Computed values

Within r2SCAN-L, Pt2CoHf3Ge3 (#38) (remark: doubtful: it includes the strain energy of another functional's geometry) is found to have a formation energy per atom of -0.7 eV per atom.
Sn substituting for Zn (5-fold site) in CaZn2Al2 (P4/nmm) (5% Sn) was studied in rMS-RPBEl, where its electronic DOS in a window of about ±0.4 eV centered on the Fermi energy equals 0.326 states/eV per atom.
Within HSE06 hybrid DFT, the (11-20) surface of CsNiBr3 (P63/mmc) (11.1 Å film) is found to have an E_vac − E_CBM of 3.6 eV.
The neutral Ge_{Zn} defect in ZnGeN2 (#160) (relative to the pure elements, supercell of 28 atoms) was studied in LAK (remark: doubtful: it includes the strain energy of another functional's geometry), where its formation energy equals 2.1 eV.
Within BEEF-vdW, GaAl3Ca2B4O14 (#146) (remark: doubtful: it includes the strain energy of another functional's geometry) is found to have a mixing energy relative to CaAl2B2O7 and CaGa2B2O7 in the R-3c structure of -0.282 meV per atom.
The (001) facet of RuV3 (#63) (d_slab = 10.4 Å) was studied in HSE03, where its calculated bandgap equals 0.0 eV.
Within HISS, the (100) facet of CuYBC (#129) (d_slab = 5.3 Å) is found to have a calculated bandgap of 0.0 eV.
Within DFT (PBEsol), the (110) facet of Au3Hf2 (#129) (d_slab = 9.9 Å) is found to have a work function Φ of 4.5 eV.
FeCuSr2O3S (#129) was studied in PBEsol+SOC (remark: doubtful: a reported test of magnetic order or of stability may not show what is said of it), where its magnetization M equals 0.5 μB/atom.
The neutral Y_{i} defect in Y8C4Bi (#12) (26-site supercell) was studied in rMS-RPBEl, where its electronic DOS in a window of about ±0.4 eV centered on the Fermi energy equals 0.740 states/eV per atom.
Within HSE06 hybrid DFT, the (11-20) facet of AlZn2Ba (#166) (d_slab = 6.6 Å) is found to have an electronic DOS in a window of about ±0.2 eV centered on the Fermi energy of 0.375 states/eV per atom.
Within AM05, a neutral Ni vacancy in NbNi2 (I4/mmm) (27-atom cell, Ni-rich) (remark: doubtful: it includes the strain energy of another functional's geometry) is found to have a formation energy of 2.1 eV.